First-principles data

## YZnPb (P6_3/mmc)
PBEsol results
formation enthalpy: -0.47 eV/atom

## MoInO4 (Cmmm)
HSE06 results
remark: doubtful: it includes the strain energy of another functional's geometry
formation enthalpy: -1.81 eV/atom

## Cs2RbLaF6 (Fm-3m)
PBEsol results
formation enthalpy: -3.25 eV/atom

## NbS (P4/nmm)
r2SCAN results
formation enthalpy: -0.92 eV/atom

## Sc4SbTe3 (P2/c)
MS-B86bl results
remark: doubtful: it includes the strain energy of another functional's geometry
formation enthalpy: -1.10 eV/atom

## niobium disulfide (P-6m2)
SCAN+rVV10 results
remark: doubtful: it includes the strain energy of another functional's geometry
formation enthalpy: -1.24 eV/atom
experimental value: NbS2 (phase not stated): formation enthalpy -356 kJ/mol (298.15 K)

## MgCdZn4O6 (P3)
WC results
remark: doubtful: it includes the strain energy of another functional's geometry
formation enthalpy: -1.58 eV/atom

## Ca5PdAu4 (P4/mmm)
LDA results
formation enthalpy: -0.78 eV/atom

## BaCaZnS3 (Cmcm)
r2SCAN results
formation enthalpy: -1.94 eV/atom

## Cu2CdGeS2Se2 (C2)
r2SCAN results
formation enthalpy: -0.47 eV/atom

## Sn2Mo2S3Se5 (P3m1)
SevenNet-l3i5 (machine-learned potential) results
remark: doubtful: it includes the strain energy of another functional's geometry
formation enthalpy: -0.33 eV/atom

## YLuMg2P2O2 (P2/m)
r2SCAN results
formation enthalpy: -2.21 eV/atom

## Fe5GaGe2 (I4/mmm)
PBEsol results
formation enthalpy: -0.14 eV/atom

## NaCuH2S2 (Pm)
SevenNet-l3i5+D3(BJ) (machine-learned potential) results
formation enthalpy: -0.46 eV/atom

## Al4SnSiTe2 (I-4)
HSE06 results
formation enthalpy: -0.19 eV/atom

## CuAlSnSe4 (Imma)
PET-OMat-S (machine-learned potential) results
formation enthalpy: -0.49 eV/atom

## ZnAl2O4 spinel (Fd-3m)
PBEsol results
formation enthalpy: -2.74 eV/atom
experimental value: formation enthalpy -2071.1 kJ/mol (cubic, 298 K)

## NdCN2F (Cmcm)
MS1 results
remark: doubtful: it includes the strain energy of another functional's geometry
formation enthalpy: -1.70 eV/atom

## AuRh7 (Fm-3m)
mBEEF results
formation enthalpy: 0.11 eV/atom

## Sn4Hg4Te3Se5 (Cmm2)
rev-vdW-DF2 results
formation enthalpy: -0.14 eV/atom

## SrAuSeF (P4/nmm)
r2SCAN results
formation enthalpy: -2.11 eV/atom

## Ag2HgPbS2Te2 (C2)
PBEsol results
formation enthalpy: -0.08 eV/atom

## C28H26Sn2 (P-1)
rVV10 results
formation enthalpy: 0.01 eV/atom

## VRuCoPd (Pmmm)
r2SCAN results
formation enthalpy: -0.04 eV/atom

## ScNi2Zn (P4/mmm)
HSE06 results
formation enthalpy: -0.41 eV/atom

## Ta2VO6 (P42/mnm)
HSE06 results
remark: not the ground state
formation enthalpy: -2.90 eV/atom

## NbWMoTe6 (P3m1)
r2SCAN+rVV10 results
formation enthalpy: -0.30 eV/atom

## Li4ZnP2 (R-3m)
MACE-MPA-0 (machine-learned potential) results
formation enthalpy: -0.56 eV/atom

## Sr4AuCu3 (Pmm2)
MACE-MPA-0 (machine-learned potential) results
formation enthalpy: -0.26 eV/atom

## divanadium carbide (Pnma)
PBEsol results
formation enthalpy: -0.52 eV/atom
experimental value: V2C (phase not stated): formation enthalpy -146 kJ/mol (298 K)

## Sr3Mg4La (P4/mmm)
PET-OMat-S (machine-learned potential) results
formation enthalpy: -0.06 eV/atom

## La4In2O (I4/mmm)
MACE-MPA-0 (machine-learned potential) results
formation enthalpy: -1.13 eV/atom